First-principles data

4H-SiC [P63mc], B on Si's site next to Sc on Si's site, 4H polytype, charge -1, spin 1/2, on the hexagonal site of Si and the quasi-cubic site of Si, about Cs symmetry, nucleus: Sc with 5 C at 2.09 to 2.81 Å, part of the defect, 2.15 Å from the atom with the most spin / PBEsol on HSE06 geometries (remark: transition-metal guests' couplings missed their lab check) / isotropic ⁴⁵Sc hyperfine coupling constant A_iso: 36.4 MHz / ⁴⁵Sc dipolar hyperfine coupling constant T (A_∥ = a_iso + 2T): 28.2 MHz